Simulation summary

Calculations on Sb on Si's site in beta-Si3N4 in P63/m (charge 0, spin 1/2, about Cs symmetry, nucleus: N with 3 Si at 1.71 to 1.74 Å, 4.54 Å from the atom with the most spin, mean of 2 alike) with HSE06 (remark: this charge is never the stable one) yield a principal component of A(¹⁴N) with the smallest absolute value of 4.42 MHz, a ¹⁴N principal hyperfine coupling constant (middle by magnitude) of 4.50 MHz, a principal ¹⁴N hyperfine coupling constant of largest magnitude of 5.73 MHz and a core polarisation term of the ¹⁴N isotropic HFCC of -0.22 MHz.